When BaO6PbSn2 [P4/mmm] (-1.6% biaxial strain in the (001) plane) is calculated with GGA-PBE, the lattice constant a is 4.093 Å, the unit cell dimension c is 8.399 Å, the density is 8.002 g cm⁻³, the mean distance to the closest neighbouring atom is 2.227 Å, the shortest Sn–X distance (X in the first shell) is 2.046 Å and the maximum distance from Sn to its first-shell neighbors is 2.124 Å.
We ran GGA-PBE on GaB5P6 [Cm] and found that its lattice constant a is 17.34 Å, its b lattice parameter is 3.289 Å, its unit cell dimension c is 5.495 Å, its density is 3.282 g cm⁻³, its mean distance to the closest neighbouring atom is 1.997 Å and its ∠(a, c) of the conventional cell is 90.14 °.
When ordered Ta0.6Nb0.4Ru [P4/mmm] is calculated with GGA-PBEsol, the lattice constant a is 3.025 Å, the unit cell dimension c is 16.96 Å, the density is 13.20 g cm⁻³, the mean distance to the closest neighbouring atom is 2.700 Å, the shortest Ru–X distance (X in the first shell) is 2.666 Å and the maximum distance from Ru to its first-shell neighbors is 3.214 Å.
We ran GGA-PBE on beta-Ti and found that its lattice constant a is 3.255 Å, its density is 4.610 g cm⁻³, its mean distance to the closest neighbouring atom is 2.819 Å, its shortest Ti–X distance (X in the first shell) is 2.819 Å and its maximum distance from Ti to its first-shell neighbors is 2.819 Å. When it is measured, a = 3.31 Å (β, bcc, high-temperature phase) and the density is 4.4 g/cm³ (β, bcc, high-temperature phase).